Relaxed structures from a DFT study of interstitial N at the I2 stacking fault on (0001) in Hf (P63/mmc)

They can include metastable forms and reference structures, such as a clean host or a free molecule. Learned potentials proposed many of the starting structures, and made any amorphous part.

A guest at one site (Hf120N), relaxed in r2SCAN:
121
Lattice="9.5955 -5.54 0 0 11.08 0 -1.5993 -0.9233 25.3368" pbc="T T T"
Hf 6.399 -3.692 2.468
Hf 1.6 -0.923 2.479
Hf 4.799 -0.923 2.465
Hf 7.997 -0.925 2.468
Hf 0.001 1.847 2.479
Hf 3.198 1.846 2.478
Hf 6.397 1.848 2.468
Hf 1.601 4.617 2.465
Hf 4.799 4.616 2.468
Hf 7.998 4.617 2.464
Hf 0.002 7.387 2.468
Hf 3.198 7.388 2.468
Hf 4.798 -2.775 4.981
Hf 7.99 -2.768 4.999
Hf -0.008 -0.005 5.002
Hf 3.205 -0.004 5.002
Hf 6.402 0 4.981
Hf 1.599 2.777 5.002
Hf 4.802 2.772 4.999
Hf 7.994 2.765 4.981
Hf -0.004 5.543 4.981
Hf 3.202 5.543 4.981
Hf 6.392 5.54 4.981
Hf 1.598 8.303 4.999
Hf 6.398 -3.7 7.519
Hf 1.601 -0.898 7.539
Hf 4.822 -0.936 7.502
Hf 8.003 -0.921 7.52
Hf 0.023 1.835 7.539
Hf 3.177 1.834 7.538
Hf 6.397 1.841 7.52
Hf 1.601 4.644 7.502
Hf 4.793 4.619 7.52
Hf 7.974 4.604 7.502
Hf -0.005 7.391 7.519
Hf 3.204 7.391 7.52
N 1.6 0.923 8.793
Hf 4.792 -2.762 10.075
Hf 7.952 -2.747 10.095
Hf 0.004 0.002 10.095
Hf 3.194 0.001 10.096
Hf 6.387 0 10.076
Hf 1.598 2.765 10.096
Hf 4.84 2.794 10.095
Hf 8.001 2.779 10.076
Hf 0.004 5.53 10.075
Hf 3.193 5.531 10.076
Hf 6.407 5.539 10.076
Hf 1.598 8.26 10.095
Hf 8.004 -4.615 12.636
Hf 3.193 -1.843 12.637
Hf 6.393 -1.844 12.644
Hf 4.792 0.926 12.636
Hf 7.997 0.924 12.633
Hf 0.001 3.686 12.637
Hf 3.198 3.686 12.636
Hf 6.401 3.695 12.645
Hf 1.6 6.458 12.644
Hf 4.799 6.464 12.633
Hf 0.006 9.238 12.636
Hf 1.6 0.924 12.724
Hf 6.392 -3.698 15.189
Hf 1.598 -0.939 15.198
Hf 4.789 -0.92 15.186
Hf 7.996 -0.918 15.189
Hf 6.4 1.841 15.189
Hf -0.014 1.853 15.198
Hf 3.21 1.853 15.198
Hf 1.598 4.607 15.186
Hf 4.795 4.622 15.189
Hf 8.002 4.62 15.186
Hf -0.006 7.384 15.189
Hf 3.203 7.384 15.189
Hf 7.994 -4.618 17.723
Hf 3.201 -1.848 17.723
Hf 6.397 -1.846 17.717
Hf 1.6 0.924 17.73
Hf 4.802 0.922 17.723
Hf 7.997 0.924 17.724
Hf 0 3.696 17.723
Hf 3.2 3.697 17.723
Hf 6.399 3.694 17.717
Hf 1.6 6.463 17.717
Hf 4.799 6.464 17.724
Hf -0.002 9.232 17.723
Hf 6.397 -3.693 20.24
Hf 1.598 -0.923 20.24
Hf 4.798 -0.925 20.238
Hf 7.994 -0.925 20.239
Hf 0 1.845 20.24
Hf 3.196 1.845 20.24
Hf 6.397 1.848 20.239
Hf 1.598 4.617 20.238
Hf 4.799 4.615 20.239
Hf 7.994 4.615 20.239
Hf 0.001 7.385 20.24
Hf 3.196 7.385 20.239
Hf 7.997 -4.617 22.765
Hf 3.198 -1.846 22.764
Hf 6.398 -1.847 22.765
Hf 1.599 0.923 22.767
Hf 4.799 0.924 22.764
Hf 7.997 0.924 22.764
Hf 0.001 3.692 22.764
Hf 3.199 3.693 22.764
Hf 6.399 3.694 22.764
Hf 1.6 6.464 22.765
Hf 4.799 6.463 22.764
Hf 0.001 9.234 22.765
Hf 6.398 -3.695 25.284
Hf 1.598 -0.924 25.287
Hf 4.797 -0.924 25.28
Hf 7.997 -0.923 25.28
Hf -0.002 1.845 25.287
Hf 3.197 1.846 25.284
Hf 6.396 1.846 25.28
Hf 1.599 4.616 25.28
Hf 4.796 4.616 25.28
Hf 7.997 4.617 25.286
Hf -0.001 7.388 25.284
Hf 3.199 7.386 25.28

A guest at one site (Hf120N), relaxed in r2SCAN:
121
Lattice="9.5955 -5.54 0 0 11.08 0 -1.5993 -0.9233 25.3368" pbc="T T T"
Hf 6.399 -3.693 2.47
Hf 1.6 -0.925 2.472
Hf 4.8 -0.924 2.473
Hf 7.998 -0.923 2.478
Hf -0.001 1.848 2.472
Hf 3.199 1.846 2.47
Hf 6.401 1.847 2.473
Hf 1.6 4.618 2.473
Hf 4.8 4.619 2.473
Hf 7.997 4.617 2.477
Hf 0.002 7.387 2.47
Hf 3.2 7.387 2.478
Hf 4.803 -2.771 4.989
Hf 7.992 -2.775 4.989
Hf 0.006 0.003 4.991
Hf 3.198 -0.015 4.989
Hf 6.391 0.003 4.992
Hf 1.587 2.776 4.989
Hf 4.809 2.776 4.989
Hf 7.999 2.765 4.989
Hf 0.002 5.544 4.989
Hf 3.198 5.533 4.992
Hf 6.395 5.544 4.989
Hf 1.593 8.308 4.989
Hf 6.399 -3.693 7.533
Hf 1.596 -0.924 7.532
Hf 4.804 -0.924 7.532
Hf 8.007 -0.928 7.521
Hf -0.002 1.843 7.532
Hf 3.199 1.847 7.455
Hf 6.403 1.844 7.532
Hf 1.603 4.621 7.532
Hf 4.799 4.622 7.532
Hf 7.99 4.612 7.521
Hf 0.002 7.387 7.533
Hf 3.2 7.397 7.521
Hf 4.79 -2.756 10.071
Hf 8.012 -2.771 10.07
Hf -0.046 -0.027 10.058
Hf 3.198 0.008 10.073
Hf 6.444 -0.027 10.057
Hf 1.606 2.764 10.073
Hf 4.791 2.765 10.072
Hf 7.979 2.769 10.07
Hf 0.008 5.526 10.071
Hf 6.388 5.525 10.07
Hf 3.199 5.593 10.057
Hf 1.607 8.323 10.07
N 3.199 1.846 11.356
Hf 8.014 -4.616 12.643
Hf 6.389 -1.833 12.641
Hf 1.607 0.927 12.641
Hf 4.791 0.928 12.64
Hf 7.981 0.923 12.642
Hf 3.2 3.685 12.64
Hf 1.608 6.449 12.641
Hf 4.791 6.449 12.642
Hf 0.01 9.248 12.643
Hf 3.198 -1.9 12.656
Hf -0.046 3.719 12.656
Hf 6.444 3.72 12.655
Hf 6.396 -3.694 15.179
Hf 1.599 -0.93 15.181
Hf 4.795 -0.929 15.181
Hf 7.987 -0.919 15.192
Hf -0.005 1.849 15.181
Hf 6.4 1.85 15.181
Hf 1.594 4.616 15.181
Hf 4.802 4.617 15.181
Hf 8.003 4.62 15.191
Hf -0.001 7.385 15.179
Hf 3.198 7.376 15.192
Hf 3.198 1.846 15.258
Hf 7.994 -4.612 17.724
Hf 6.395 -1.852 17.723
Hf 3.199 -1.84 17.721
Hf 1.589 0.917 17.723
Hf 4.811 0.916 17.724
Hf 8.001 0.928 17.723
Hf 0.007 3.69 17.721
Hf 3.2 3.707 17.724
Hf 6.392 3.69 17.721
Hf 1.595 6.464 17.723
Hf 4.805 6.464 17.723
Hf 0.003 9.228 17.724
Hf 6.396 -3.695 20.242
Hf 1.597 -0.927 20.24
Hf 4.798 -0.926 20.24
Hf 7.996 -0.924 20.235
Hf -0.004 1.846 20.24
Hf 3.199 1.846 20.242
Hf 6.398 1.845 20.24
Hf 1.598 4.617 20.24
Hf 4.798 4.618 20.24
Hf 7.996 4.616 20.235
Hf -0.001 7.386 20.242
Hf 3.198 7.385 20.235
Hf 7.997 -4.618 22.767
Hf 3.2 -1.848 22.766
Hf 6.4 -1.846 22.766
Hf 1.601 0.924 22.765
Hf 4.798 0.923 22.767
Hf 7.998 0.922 22.766
Hf 0 3.694 22.766
Hf 3.199 3.693 22.767
Hf 6.399 3.694 22.766
Hf 1.602 6.464 22.766
Hf 4.797 6.464 22.766
Hf 0 9.234 22.767
Hf 6.396 -3.692 25.283
Hf 1.599 -0.923 25.282
Hf 4.798 -0.925 25.283
Hf 7.994 -0.925 25.284
Hf 0 1.846 25.282
Hf 3.197 1.845 25.284
Hf 6.397 1.847 25.283
Hf 1.599 4.617 25.283
Hf 4.799 4.616 25.283
Hf 7.995 4.616 25.284
Hf 0.001 7.385 25.283
Hf 3.197 7.385 25.284

A guest at one site (Hf120N), relaxed in r2SCAN:
121
Lattice="9.5955 -5.54 0 0 11.08 0 -1.5993 -0.9233 25.3368" pbc="T T T"
Hf 6.386 -3.686 2.465
Hf 1.583 -0.913 2.49
Hf 4.798 -0.933 2.465
Hf 8.007 -0.919 2.465
Hf 0.001 1.827 2.49
Hf 3.212 1.855 2.464
Hf 6.39 1.853 2.465
Hf 1.591 4.621 2.465
Hf 4.8 4.607 2.465
Hf 8.014 4.627 2.49
Hf 0.001 7.373 2.465
Hf 3.208 7.393 2.465
Hf 4.791 -2.767 4.993
Hf 7.983 -2.755 4.979
Hf 3.217 0.002 4.98
Hf 6.396 -0.001 4.97
Hf 1.611 2.784 4.98
Hf 4.802 2.772 4.993
Hf 7.988 2.751 4.979
Hf -0.001 5.533 4.993
Hf 3.197 5.539 4.97
Hf 6.376 5.542 4.979
Hf 1.606 8.291 4.979
Hf -0.002 -0.001 5.119
Hf 6.395 -3.692 7.53
Hf 1.754 -1.01 7.523
Hf 4.858 -0.931 7.538
Hf 7.974 -0.867 7.538
N -0.001 0 7.542
Hf 3.202 1.849 7.528
Hf 6.361 1.799 7.538
Hf 0.002 2.024 7.523
Hf 7.842 4.527 7.523
Hf 4.739 4.609 7.538
Hf 1.623 4.673 7.538
Hf 3.236 7.339 7.538
Hf 0 7.384 7.53
Hf 0 0 9.928
Hf 4.8 -2.773 10.087
Hf 7.998 -2.742 10.086
Hf 3.22 -0.017 10.086
Hf 6.396 -0.001 10.114
Hf 1.595 2.797 10.086
Hf 4.793 2.767 10.086
Hf 7.969 2.757 10.087
Hf -0.001 5.543 10.087
Hf 3.197 5.539 10.114
Hf 6.372 5.523 10.087
Hf 1.624 8.297 10.086
Hf 8.011 -4.625 12.613
Hf 1.586 0.916 12.613
Hf 0 9.25 12.613
Hf 3.206 -1.85 12.657
Hf 6.399 -1.845 12.656
Hf 4.799 0.922 12.656
Hf 7.995 0.924 12.656
Hf 0.001 3.702 12.657
Hf 3.199 3.695 12.656
Hf 6.39 3.689 12.658
Hf 1.602 6.464 12.656
Hf 4.798 6.462 12.656
Hf 6.405 -3.699 15.183
Hf 1.594 -0.921 15.173
Hf 4.799 -0.925 15.195
Hf 7.995 -0.921 15.194
Hf -0.001 1.841 15.173
Hf 3.188 1.841 15.182
Hf 6.393 1.844 15.195
Hf 1.598 4.619 15.195
Hf 4.794 4.615 15.195
Hf 7.999 4.618 15.173
Hf -0.001 7.397 15.183
Hf 3.2 7.385 15.194
Hf 7.999 -4.618 17.718
Hf 3.197 -1.845 17.722
Hf 6.398 -1.847 17.722
Hf 1.6 0.924 17.718
Hf 4.797 0.926 17.722
Hf 7.999 0.923 17.722
Hf 0 3.691 17.722
Hf 3.2 3.691 17.722
Hf 6.402 3.696 17.723
Hf 1.599 6.464 17.722
Hf 4.799 6.465 17.722
Hf 0 9.236 17.718
Hf 6.398 -3.695 20.236
Hf 1.598 -0.924 20.235
Hf 4.797 -0.924 20.237
Hf 7.995 -0.924 20.239
Hf -0.001 1.846 20.235
Hf 3.195 1.845 20.238
Hf 6.396 1.847 20.237
Hf 1.598 4.616 20.237
Hf 4.797 4.615 20.237
Hf 7.995 4.616 20.239
Hf -0.001 7.388 20.236
Hf 3.198 7.386 20.239
Hf 7.997 -4.614 22.766
Hf 6.394 -1.85 22.763
Hf 3.198 -1.841 22.763
Hf 1.596 0.922 22.763
Hf 4.804 0.922 22.763
Hf 7.997 0.928 22.763
Hf 0.005 3.69 22.763
Hf 3.201 3.699 22.763
Hf 6.396 3.693 22.767
Hf 1.595 6.462 22.763
Hf 4.802 6.461 22.763
Hf 0.003 9.233 22.766
Hf 6.4 -3.697 25.287
Hf 1.594 -0.926 25.287
Hf 4.797 -0.924 25.282
Hf 7.995 -0.924 25.271
Hf -0.004 1.844 25.287
Hf 3.198 1.846 25.271
Hf 6.397 1.851 25.287
Hf 1.599 4.616 25.282
Hf 4.801 4.614 25.287
Hf 7.996 4.616 25.294
Hf -0.001 7.391 25.287
Hf 3.198 7.386 25.271

A guest at one site (Hf120N), relaxed in r2SCAN:
121
Lattice="9.5955 -5.54 0 0 11.08 0 -1.5993 -0.9233 25.3368" pbc="T T T"
Hf 6.396 -3.694 2.485
Hf 1.6 -0.933 2.476
Hf 4.806 -0.927 2.474
Hf 7.997 -0.921 2.486
Hf 6.4 1.846 2.485
Hf -0.009 1.852 2.476
Hf 3.209 1.853 2.477
Hf 1.6 4.626 2.474
Hf 4.798 4.62 2.485
Hf 7.989 4.613 2.475
Hf -0.001 7.387 2.485
Hf 3.201 7.387 2.486
Hf 4.797 -2.769 5.002
Hf 7.995 -2.77 5.007
Hf -0.001 0 4.998
Hf 3.198 -0.001 4.997
Hf 6.396 0 5.002
Hf 1.598 2.771 4.997
Hf 4.797 2.77 5.007
Hf 7.995 2.77 5.002
Hf 0 5.54 5.002
Hf 3.197 5.54 5.002
Hf 6.396 5.539 5.002
Hf 1.598 8.31 5.007
Hf 6.397 -3.693 7.533
Hf 1.6 -0.922 7.529
Hf 4.798 -0.922 7.53
Hf 7.997 -0.922 7.533
Hf 0.002 1.847 7.529
Hf 3.199 1.847 7.529
Hf 6.398 1.847 7.533
Hf 1.6 4.617 7.53
Hf 4.798 4.618 7.533
Hf 7.998 4.618 7.531
Hf 0.001 7.387 7.533
Hf 3.2 7.387 7.533
Hf 4.797 -2.77 10.075
Hf 7.996 -2.77 10.076
Hf 0 0.001 10.076
Hf 3.197 0.001 10.076
Hf 6.396 0 10.075
Hf 1.599 2.769 10.076
Hf 4.797 2.77 10.075
Hf 7.996 2.77 10.075
Hf -0.001 5.54 10.075
Hf 3.198 5.54 10.075
Hf 6.396 5.54 10.075
Hf 1.599 8.311 10.076
Hf 7.997 -4.617 12.638
Hf 3.198 -1.846 12.637
Hf 6.398 -1.846 12.638
Hf 1.599 0.923 12.637
Hf 4.798 0.923 12.638
Hf 7.996 0.924 12.638
Hf 0 3.693 12.637
Hf 3.198 3.694 12.638
Hf 6.397 3.694 12.638
Hf 1.6 6.464 12.638
Hf 4.798 6.464 12.638
Hf 0 9.235 12.638
Hf 6.396 -3.694 15.183
Hf 1.597 -0.923 15.184
Hf 4.797 -0.923 15.18
Hf 7.995 -0.923 15.18
Hf -0.001 1.845 15.184
Hf 3.197 1.846 15.182
Hf 6.396 1.846 15.18
Hf 1.598 4.617 15.18
Hf 4.796 4.617 15.18
Hf 7.996 4.617 15.184
Hf -0.001 7.387 15.183
Hf 3.198 7.386 15.18
Hf 7.996 -4.615 17.716
Hf 3.199 -1.846 17.706
Hf 6.397 -1.847 17.711
Hf 1.6 0.924 17.715
Hf 4.798 0.924 17.711
Hf 7.997 0.924 17.711
Hf 0.001 3.694 17.706
Hf 3.199 3.694 17.711
Hf 6.397 3.694 17.706
Hf 1.599 6.464 17.711
Hf 4.799 6.464 17.711
Hf 0.001 9.233 17.716
Hf 6.389 -3.69 20.239
Hf 1.607 -0.928 20.237
Hf 4.798 -0.922 20.228
Hf 7.994 -0.923 20.227
Hf 6.396 1.844 20.228
Hf -0.001 1.857 20.237
Hf 3.205 1.851 20.239
Hf 1.6 4.617 20.228
Hf 4.795 4.618 20.228
Hf 7.986 4.611 20.236
Hf -0.001 7.378 20.239
Hf 3.197 7.385 20.227
Hf 3.212 -1.854 22.742
Hf 0 3.709 22.742
Hf 6.384 3.686 22.742
Hf 8.017 -4.627 22.754
Hf 6.399 -1.846 22.759
Hf 1.58 0.913 22.754
Hf 4.797 0.923 22.759
Hf 7.996 0.925 22.759
Hf 3.198 3.694 22.759
Hf 1.601 6.465 22.759
Hf 4.799 6.463 22.759
Hf 0.001 9.257 22.754
N 0 0 24.025
Hf 6.383 -3.686 25.308
Hf -1.58 -0.912 25.296
Hf 1.578 -0.913 25.296
Hf 4.796 -0.922 25.291
Hf 7.994 -0.925 25.291
Hf -0.001 1.824 25.296
Hf 6.397 1.847 25.291
Hf 3.211 1.854 25.308
Hf 1.599 4.615 25.291
Hf 4.798 4.617 25.291
Hf -0.001 7.371 25.308
Hf 3.196 7.386 25.291
